Simulation summary

Compound	System	Method	Remark	Result
amorphous GeSe	reaction Ge-Ge + H2S → Ge-SH + H-Ge of one molecule with one Ge-Ge bond, at one 2.6 Å bond picked as typical, with the attacked Ge bonded to 3 Se and 1 Ge, and the leaving Ge to 2 Se and 1 Ge at angles of 94° and 103° to the bond	r²SCAN on r²SCAN+rVV10 geometries	barely checked against measurements; a learned potential made the glass; probably about 0.2 eV too low, to judge by coupled cluster on molecules; the attacked bond doesn't fully break	reaction barrier measured from the free molecule and the empty glass 2.24 eV
Si dangling bond (backed by two Si and one O) with added F near the interface of SiO2 on Si0.75Ge0.25(001) strained to Si	0.8 Å from interface 2 on the Si$_{0.75}$Ge$_{0.25}$ side	HSE06	one site in one model; the site was built around H, so may be tight; a lower structure may be missing; not checked against measurements	defect passivation energy with a reservoir of F$_2$ molecules and a mid-gap Fermi level in Si$_{0.75}$Ge$_{0.25}$ (negative for an exothermic reaction) -4.85 eV; passivation reaction energy (negative if exothermic) from HF, releasing 1/2 H$_2$, Fermi level at mid-gap of Si$_{0.75}$Ge$_{0.25}$ -1.95 eV
α-cristobalite SiO2(101) with 4.9 single silanols per nm²	C atom (in C7H19HfN2O; bonded to 3 H and N; 3.1 Å above the adsorbate-free surface's top heavy atom) of the adsorbed product of the step O-Hf(NEtMe)3* + MeOH → O-Hf(NEtMe)2(OMe)* + HNEtMe (earlier: Hf(NEtMe)4 binds at O-H and loses NEtMe as HNEtMe), coverage 0.61 per nm²	HSE06 ΔSCF on r²SCAN+rVV10 geometries	not checked against measurements; the product may have lower forms	core-level C 1s binding-energy shift relative to C bonded to 3 H and N in gaseous Hf(NEtMe)4, a mean over 4 such atoms 0.31 eV
amorphous In-Ga-Zn oxide (In:Ga:Zn = 10:1:1)	O atom (bonded to 4 In at 2.11 to 2.35 Å), defect-free, quenched sample 6	r2SCAN	such values missed their lab check; a learned potential made the glass	¹⁷O quadrupole coupling constant (C_Q) 3.32 MHz; asymmetry parameter of the nuclear quadrupole interaction 0.33